{"formula": "Ti₂Se", "sg": "No. 62", "case": "temp. 600 K", "xc": "r2SCAN meta-GGA", "remark": "metallic, and in good metals electrons carry most of the heat; the lattice part leaves out scattering by electrons, so may be too high", "κ_lat [W/m-K]": 4.0, "isotopically pure κ_ph [W/m-K]": 4.1, "polycrystalline lattice thermal conductivity (100 nm grain size) [W/m-K]": 3.2, "thermal diffusivity α (lattice only) [mm²/s]": 1.6, "volumetric heat capacity at constant volume [MJ/(m³ K)]": 2.49, "heat-capacity-weighted anharmonic linewidth-to-frequency ratio in percent": 1.0}
{"formula": "monoclinic wolframite-type copper tungstate", "sg": "No. 13", "case": "temp. 600 K", "xc": "r2SCAN meta-GGA", "κ_lat [W/m-K]": 3.5, "isotopically pure κ_ph [W/m-K]": 3.5, "polycrystalline lattice thermal conductivity (100 nm grain size) [W/m-K]": 3.0, "thermal diffusivity α (lattice only) [mm²/s]": 1.0, "volumetric heat capacity at constant volume [MJ/(m³ K)]": 3.49, "heat-capacity-weighted anharmonic linewidth-to-frequency ratio in percent": 4.0}
{"formula": "AgCuPtO4", "sg": "C2/m", "case": "at 300 K", "xc": "r2SCAN meta-GGA", "κ_lat [W/m-K]": 5.8, "isotopically pure κ_ph [W/m-K]": 5.9, "polycrystalline lattice thermal conductivity (100 nm grain size) [W/m-K]": 4.2, "thermal diffusivity α (lattice only) [mm²/s]": 2.2, "volumetric heat capacity at constant volume [MJ/(m³ K)]": 2.69, "heat-capacity-weighted anharmonic linewidth-to-frequency ratio in percent": 1.7}
{"formula": "DyCoO₃ (dysprosium cobaltite)", "sg": "No. 62", "case": "temp. 600 K", "xc": "r²SCAN+U", "κ_L along a [W/m-K]": 4.9, "b-direction phonon thermal conductivity k_ph [W/m-K]": 4.8, "lattice thermal conductivity along the c axis [W/m-K]": 4.7}